monoclinic Pd5 Zn6 [#12], platinum-on-palladium substitution (Pt$_{Pd}$) (site 3 of 3), 1 in 15; LDA; mean density of states in a window of roughly ±0.4 eV centred on E$_{F}$ 0.296 states/eV per atom
triclinic Ni1 Se4 V2 [#2]; r2SCAN (remark: doubtful: the average over energy may be far from the value at the Fermi level itself, and can even change the other way); mean density of states in a window of roughly ±0.4 eV centred on E$_{F}$ 0.713 states/eV per atom
tetragonal Rh4 Si2 Y1 [#136], arsenic-on-silicon substitution (As$_{Si}$), 1 in 8; HISS; mean density of states in a window of roughly ±0.4 eV centred on E$_{F}$ 0.389 states/eV per atom
post-perovskite CaIrO$_{3}$, selenium-on-oxygen substitution (Se$_{O}$) (4-fold site), 1 in 18; LDA; mean density of states in a window of roughly ±0.4 eV centred on E$_{F}$ 0.535 states/eV per atom